Simulation summary

| Crystal | Case | Theory | Remark | (+1/-1) charge transition level above the VBM of 4H-SiC [eV] |
|---|---|---|---|---|
| H interstitial near the polar-face interfaces of SiO₂ on 4H-SiC, model 3 | 4.7 Å into the 4H-SiC from interface 2, the C face, (000-1), of 4H-SiC against SiO2, bonded to 1 C at charge +1, bonded to 3 Si at charge -1 | TASK | one site in one model; the same calculation in HSE06 missed its lab check | 1.55 |